YScN2 in C2/m, #12, neutral N monovacancy (next to 2 Sc and 4 Y), 32-atom cell, from the pure elements by MACE-MPA-0 (machine-learned potential) -> E_form 3.0 eV
InGaAl4N6 in Cm, #8, neutral Ga self-interstitial, 24-atom cell, from the pure elements by r2SCAN -> E_form 8.5 eV
L21-TiNi2Al, neutral Al antisite on the Ni site, 32-atom cell, from the pure elements by PBEsol -> E_form 0.9 eV
In6N5P in P3m1, #156, neutral N monovacancy (site 3 of 5), 36-atom cell, from the pure elements by MACE-MPA-0 (machine-learned potential) -> E_form 0.8 eV
InAlP2 in P3m1, #156, neutral In monovacancy (site 1 of 2), 32-atom cell, from the pure elements by r2SCAN (remark: doubtful) -> E_form 4.2 eV
HfTaC2 in R-3m, neutral Ta-on-Hf antisite, 28-atom cell, from the pure elements by r2SCAN -> E_form 1.0 eV
AlAg3 in Pm-3m, #221, neutral Al monovacancy, 32-atom cell, Al-rich by PBE (remark: doubtful) -> E_form 0.7 eV
AlBNP in P-6m2, #187, neutral P monovacancy, under +1.5% of biaxial strain in the (0001) plane (on the ordered crystal's own axes), 48-atom cell, from the pure elements by PBE+D3(BJ) -> E_form 6.2 eV
SnGe3Si2N8 in Pm, neutral N vacancy (site 8 of 8), 28-atom cell, from the pure elements by PBE+D3(BJ) (remark: doubtful: it includes the strain energy of another functional's geometry) -> E_form 2.5 eV
Ge3Si2 in R-3m, neutral Ge-on-Si antisite (next to 4 Ge), 30-atom cell, Ge-rich by PBE (remark: doubtful: it includes the strain energy of another functional's geometry) -> E_form 0.1 eV
LiGe2N3 in Cmc21, neutral Li interstitial, 36-atom cell, from the pure elements by WC (remark: doubtful: it includes the strain energy of another functional's geometry) -> E_form 2.1 eV
Ga2NP in P3m1, neutral N vacancy (site 1 of 3), 36-atom cell, from the pure elements by SevenNet-l3i5 (machine-learned potential) -> E_form 2.0 eV